DFT results

Compound; Case; Theory; Remark; Result
the gas-phase ion-pair formation e⁻ + ZnCpEt → ZnEt⁺ + Cp⁻ + e⁻; -; ωB97M-V//ωB97X-D3(BJ); not checked against measurements; thermochemical threshold energy at 0 K 8.25 eV
SiH(NMe2)3 adsorbed on bare monoclinic HfO2(-111); molecular adsorption, coverage 0.76 nm⁻²; RPBE-D3//r2SCAN+rVV10; not checked against measurements; adsorption energy (negative if bound) -1.52 eV
amorphous phase of In-Ga-Zn-O with 3:1:1 cation stoichiometry; "O atom (bonded to 3 In and 1 Ga; 3.78 Å from the defect) at interstitial H (charge +1; as a hydroxyl; nearest metals In at 2.5 Å, Ga at 2.6 Å, In at 2.7 Å, In at 2.7 Å and In at 2.8 Å)"; DFT-r2SCAN; "such values missed their lab check; a learned potential made the glass"; "quadrupole coupling C_Q of ¹⁷O -1.31 MHz; field-gradient asymmetry η 0.83"
the gas-phase dissociation SiMe2(NHSiMe3) → SiMe(NHSiMe3) + CH3; -; r2SCAN-D4//ωB97X-D3(BJ); not checked against measurements; bond dissociation energy at 0 K 2.23 eV
extrinsic stacking fault on (1 1 1) with displacement vector 1/6[1 1 -2] on each of two planes in fcc Al; -; r2SCAN + Landauer transport; this method missed its lab check; "specific resistance 0.131 fΩ m²; mean electron reflection probability 15.5 %; Landauer conductance per area 1.184 ×10¹⁵ S/m²"
the reaction Ir(acac)2* + O* → Ir(CH3C(O)CC(CH3)O)(acac)* + OH* on Ir(211); acac: acetylacetonate; r2SCAN+rVV10//rev-vdW-DF2; "the same calculation in rev-vdW-DF2 missed its lab check; the barrier may be too low, as DFT didn't follow the whole path; the barrier may be far too high, as the path may not begin at the reactant's lowest pose"; activation barrier from the separately adsorbed reactants 2.55 eV
gaseous Nb(O)Me3; -; PBE0-D3(BJ); a structure keeps a stray imaginary mode; "Nb-O distance (centre to ligand) 1.683 Å; Nb-C distance (centre to ligand) 2.152 Å; intrinsic atomic orbital charge on the central Nb 1.52 e; Bader charge on the central Nb 2.31 e"
wurtzite GaN with Be on 8.33% of the cation sites and Ti on 8.33% of the cation sites; stress-free, one quasi-random Ga40Be4Ti4N48 cell, single domain; DFT-PBEsol; the same calculation in r2SCAN+rVV10 missed its lab check; "piezoelectric constant d33 3.0 pm/V; piezoelectric constant d31 -1.4 pm/V; piezoelectric constant d15 -2.5 pm/V; piezoelectric constant d33,f of a clamped film (along c) 2.18 pm/V"
isolated neutral Ti–Au atom pair; lowest state found, referenced to the free atoms; scalar-relativistic LDA; not checked against measurements; "interaction energy (0.3 Å apart) 9721.3 eV; interaction energy (0.35 Å apart) 6501.8 eV; interaction energy (0.4 Å apart) 4450.5 eV; interaction energy (0.45 Å apart) 3128.7 eV; interaction energy (0.5 Å apart) 2263.3 eV; interaction energy (0.6 Å apart) 1255.8 eV"
clean NiSi(010) (Pnma setting, b the shortest axis); "C atom (in C5MoO5; bonded to O and Mo; one of 5 alike) of reacted Mo(CO)6 (split into C5MoO5 (on Ni and Si) and CO (on Ni)), surface coverage 0.89 nm⁻²"; RPBE ΔSCF on r2SCAN+rVV10 geometries; "its lab check passed, but had no case like this; the thin slab distorts; the surface is metastable, as it has a lower form; other products may be lower"; core-level C 1s binding energy (from the Fermi level, calibrated to one measured line) 285.99 eV
amorphous indium gallium oxide with an atomic In:Ga ratio of 2:1; "In atom (bonded to 5 O; to 6 O without the defect; 2.46 Å from the defect) at an O vacancy (charge +2; the missing O was bonded to 2 In and 1 Ga; nearest metals Ga at 1.8 Å, In at 2.5 Å, In at 2.6 Å, In at 2.9 Å and In at 3.4 Å)"; LAK on r2SCAN geometries; "such values missed their lab check, which had only other elements; a learned potential made the glass; includes a lasting rearrangement of the glass; the sign means little, as η is near 1"; quadrupole coupling C_Q of ¹¹⁵In -256 MHz
first transition state in the aqueous cleavage of the Si-Si bond of SiF-Si under the dimer of a nine-atom cage cut from Si(100) and capped with H (a cluster model of silicon) by water; "3 further explicit waters, in pure water, direct path with no adduct; at this point: Si-O forms, Si-Si breaks and 2 H transfers"; B3LYP-D4/C-PCM; "a structure keeps a stray imaginary mode; the vibrations don't confirm a saddle"; "Si-Si distance (bond to the leaving group) 3.576 Å; magnitude of the imaginary frequency 19 cm-1; Si-O distance (forming bond) 1.699 Å; angle between the forming bond and the bond to the leaving group 166 degrees"